## gas-phase dissociation Mo(NtBu)(NMe2)2 → Mo(NtBu)(NMe2) + NMe2
r2SCAN-D4//ωB97X-D3(BJ) results
remark: not checked against measurements; a ground state's spin is unsure
bond dissociation energy at 0 K: 2.85 eV

## Si(100)-(2×1), with one Cl on each dimer atom, reaction SnCl4 → SnCl3* + Cl* (opening one of the surface's Si-Si bonds), 1.18 nm² cell, gas at 10 Pa
transition-state theory on r2SCAN+rVV10 results
remark: this method missed its lab check on sticking probabilities; a lower path may exist; its electronic state is in doubt; the product can fall back, so it assumes a further step that takes 1 s
log10 of the net rate per site in s⁻¹, ignoring competing reactions (150 °C): -29.0
log10 of the net rate per site in s⁻¹, ignoring competing reactions (250 °C): -25.8
log10 of the net rate per site in s⁻¹, ignoring competing reactions (350 °C): -23.7
log10 of the net rate per site in s⁻¹, ignoring competing reactions (450 °C): -22.1

## tetragonal (P42/nmc) Hf0.5Zr0.5O2 with Ba on 3.12% of the cation sites and compensating vacancies on 1.56% of the O sites, clamped to the polar phase's (001) plane at +1% biaxial strain, in its own lowest orientation, one quasi-random Zr16Hf15BaO63 cell
r2SCAN+rVV10 results
remark: the tetragonal cell is distorted, and is tetragonal only on average
density: 7.929 g/cm³
effective polar phonon frequency: 219 cm-1

## monolayer HfS$_{2}$ on monolayer GaS in antiparallel AbbA AcB stacking, site letters run upward, cations lowercase and anions uppercase, layers constrained to equal in-plane lattice constants
rev-vdW-DF2 results
remark: not checked against measurements
electrostatic potential step (vacuum above minus below): -115.6 mV

## reaction HfCl(OH)$_{3}$(g) + e⁻ → HfCl(OH)$_{2}$⁺(g) + OH(g) + 2e⁻
PBE0-D3(BJ)//ωB97X-D3(BJ) results
remark: not checked against measurements
thermochemical threshold energy at 0 K: 12.41 eV

## bare TiN(100), tricarbonyl(trimethylenemethane)ruthenium adsorbed on a full inhibitor layer of hexanethiol (bound by HexSH → C6H13S* + ½ H2; 5.6 per nm²), less one molecule per cell,, 1.78 nm² cell, gas at 10 Pa
transition-state theory on optB88-vdW//r2SCAN+rVV10 results
remark: not checked against measurements; its electronic state is in doubt; with estimated vibrations
log10 of the equilibrium fractional coverage by the intact molecule, ignoring reactions (250 °C): -7.1

## amorphous Al2O3 between TaN(001) electrodes, model's 2 N atoms bonded to four Ta and one Al in the electrode in a stack
PBEsol on r2SCAN geometries results
remark: atoms' shifts narrowly missed their lab check; one small model of the interface; the stack has a lower, rebuilt form
mean initial-state N 1s binding-energy shift (relative to the mean line inside the electrode): -0.51 eV
lowest initial-state N 1s binding-energy shift (relative to the mean line inside the electrode): -0.61 eV
highest initial-state N 1s binding-energy shift (relative to the mean line inside the electrode): -0.40 eV

## Sr2Pd2Al [Fdd2], r2SCAN structure, axes c < a < b
PBEsol results
mean Fermi velocity: 3.67 ×10⁵ m/s

## gaseous PCl2(NCO)⁺, doublet, cation of: dichloro(isocyanato)phosphine
ωB97X-D3(BJ) results
Hirshfeld charge on the P atom: 0.51 e
Hirshfeld charge on each Cl atom: 0.17 e
Hirshfeld charge on the isocyanato ligand: 0.16 e
Hirshfeld spin population on the P atom: 0.54
Hirshfeld spin population on each Cl atom: 0.15
Hirshfeld spin population on the isocyanato ligand: 0.16

## non-crystalline Si$_{3}$N$_{4}$ with 4.3 surface NH$_{2}$ and 4.3 surface NH per square nanometer, reaction [CH3O3S]* + MoO2Cl2 → Cl* + [CH3O3S]MoO2Cl at a full inhibitor layer of methanesulfonic acid (bound by MeSO3H + NH2* → CH3SO3* + NH3; 3.4 per nm²), less one molecule per cell,, A = 1.16 nm², P = 10 Pa
transition-state theory on HSE06-D3(BJ)//r2SCAN+rVV10 results
remark: not checked against measurements; its edge-sharing tetrahedra may be unusually reactive; one patch of a glass that a learned potential made; the slab has a lower form; with estimated vibrations
log10 of the rate constant of the reaction from the adsorbed state in s⁻¹ (400 °C): -4.9

## Al3 Ru2 [I4/mmm, #139], off-stoichiometric, +0.2 at.% Al
RPBE + transition-state theory with r2SCAN vibrations results
remark: the same calculation in r2SCAN missed its lab check on diffusion in compounds; uses lower magnetic states in which it wasn't relaxed; a lower path may exist
Arrhenius activation energy at 300 °C of the net-transport (not tracer) diffusivity of whole formula units (in the basal plane): 3.28 eV
log10 of the net-transport (not tracer) diffusivity of whole formula units in cm²/s at 100 °C (in the basal plane): -45.7
log10 of the net-transport (not tracer) diffusivity of whole formula units in cm²/s at 300 °C (in the basal plane): -30.9
log10 of the net-transport (not tracer) diffusivity of whole formula units in cm²/s at 400 °C (in the basal plane): -26.5

## 3R-InSe, chlorine interstitial (Cl$_{i}$)
DD-RSH-CAM results
remark: a lower state may be missing; this method missed its lab check
highest stable charge: 1 e
lowest stable charge: -1 e

## the third transition state in the aqueous cleavage of the Si-O bond of Si(OH)2F-OSiH3 (a cluster model of SiO2) by water (helped by H2SO4), 3 further explicit waters, etchant at 1 mol/L, its parts already together, associative path; at this point: H transfer
ωB97M-V/SMD//B3LYP-D4 results
Si-O Wiberg bond order (bond to the leaving group): 0.45
intrinsic atomic orbital charge on the central Si: 1.92 e
intrinsic atomic orbital charge on the leaving O: -0.92 e

## transition state of the gas-phase abstraction Ru(EtCp)(dmpd) + CH3 → Ru(cyclo[C(CHCH3)CHCHCHCH])(dmpd) + CH4, doublet path; dmpd: 2,4-dimethylpentadienyl
ωB97X-D3(BJ) results
magnitude of the imaginary frequency: 1745 cm-1
total Hirshfeld charge on the first reactant's atoms: 0.02 e
net spin population on the first reactant's atoms: 0.47

## IrF on Ir(211) with 11.0 preadsorbed O atoms per nm², surface cell area 1.09 nm²
rev-vdW-DF2 results
remark: this method missed its lab check on clean surfaces; the layer rearranges into a higher form than its reference, and a lower one may exist; the search may have missed a lower arrangement of the layer
formation energy (against Ir(s), HF(g) and H2(g)): 1.70 eV
change in adsorption energy from the clean surface (positive if weaker): 1.95 eV

## aqueous half-reaction [Te(OH)6] + 2 H⁺ + 2 e⁻ ⇌ [TeO(OH)2(H2O)] + 2 H2O
LC-ωPBE-D3(BJ)/SMD//B3LYP-D4 with no outer waters results
remark: the same calculation in ωB97M-V/SMD missed its lab check; the method's mean absolute error on like measurements is 0.44 V
standard reduction potential vs SHE: 0.95 V

## gas-phase reaction InF3(PH3) → InF3 + PH3
ωB97M(2)//PBE0-D3(BJ) results
remark: this method missed its lab check
bond dissociation enthalpy at 298 K: 83.4 kJ/mol

## o-HfO$_{2}$ [Pca2$_{1}$, #29], vacancy–vacancy defect pair (VO–VO), charge -1, spin 1/2, on the O site with 4 Hf at a mean 2.18 Å and the O site with 4 Hf at a mean 2.18 Å, about C1 symmetry, nucleus: Hf with 5 O at 2.10 to 2.23 Å, with the most spin
PBEsol on HSE06 geometries results
remark: this charge is never the stable one; the electron may be partly the host's own
net spin on the atom (in its Voronoi cell): 0.235 electrons

## zinc-blende ZnSe [F-43m], Mg on Zn's site, neutral, 1e20 defects/cm³
r2SCAN + T-matrix and Boltzmann transport results
remark: this method missed its lab check
mean phonon-defect scattering rate from the mass change alone (0.5 THz): 0.0069 ns⁻¹
mean phonon-defect scattering rate from the mass change alone (1 THz): 0.14 ns⁻¹
mean phonon-defect scattering rate from the mass change alone (1.5 THz): 1.0 ns⁻¹
mean phonon-defect scattering rate from the mass change alone (2 THz): 6.7 ns⁻¹
mean phonon-defect scattering rate from the mass change alone (3 THz): 43 ns⁻¹

## elementary step CHOH* + * → COH* + H* on Ru(10-15)
r2SCAN+rVV10//rev-vdW-DF2 results
remark: not checked against measurements
reaction energy (each species adsorbed separately): -0.65 eV

## bare (0001) face of cobalt, reaction [C6H5N]H* + Hf(NMe2)4 → [C6H5N]Hf(NMe2)3* + HNMe2 (Hf(NMe2)4 = tetrakis(dimethylamido)hafnium) at a full inhibitor layer of aniline (bound by aniline → C6H6N* + ½ H2; 2.0 per nm²), A = 1.47 nm², P = 10 Pa
transition-state theory on r2SCAN+rVV10 results
remark: not checked against measurements; an unconfirmed saddle; with estimated vibrations
log10 of the prefactor of the reaction from the adsorbed state in s⁻¹ (250 °C): 9.9
log10 of the rate constant of the reaction from the adsorbed state in s⁻¹ (250 °C): 1.5

## Ga1 In1 O4 Zn1 [P2/m, #10], iridium-on-gallium substitution (IrGa), cation-ordered structure, total magnetic moment 1 μB for q = +1 and 2 μB for q = 0
HISS results
remark: such values missed their lab check
vertical emission energy if radiative (electron capture at charge +1): 0.15 eV
vertical photoionization energy (electron release from charge 0): 2.75 eV
vertical emission energy if radiative (hole capture at charge 0): 1.29 eV
vertical photoionization energy (hole release from charge +1): 3.89 eV

## organosilicate glass (SiCOH) with CH2 as a quarter of its bridges (modelled as Si32C16O48H32), one He atom, at one cell's lowest site, centred 2.79 Å from the nearest atom of the undisturbed glass, closest contact He to H 2.80 Å, at rest
r2SCAN+rVV10 results
remark: the glass is a bond-switching model
Bader charge of He: -0.01 e
largest displacement of an atom of the glass: 0.02 Å
strain energy of the glass: 0.00 eV

## monoclinic ZrO$_{2}$, palladium interstitial (Pd$_{i}$), chemical potentials referenced to the elemental phases
r2SCAN with HSE06 band edges results
remark: a lower state may be missing; not checked against measurements
formation energy with Fermi level in mid gap: 3.09 eV
most stable charge with Fermi level in mid gap: 2 e